| formula | case | method | largest F-W-F angle [degrees] |
|---|---|---|---|
| gaseous W(iPr)F5 | name: pentafluoro(isopropyl)tungsten | ωB97X-D3(BJ) | 162 |